Formula	Space group	System	Functional	Remark	net spin magnetization integrated over the cell [μB]	Largest atomic spin magnetic moment [μB]
ZB indium arsenide	-	sodium at the indium position (Na$_\text{In}$), 1 out of 16	GGA-PBEsol	doubtful: the moment doesn't fit the electron count, so bands are partly filled on this k-mesh	0.888	0.085
CuSiO3	Pmma	P substituting for Cu, 1 in 6	r2SCAN+rVV10	not the ground state	4	0.714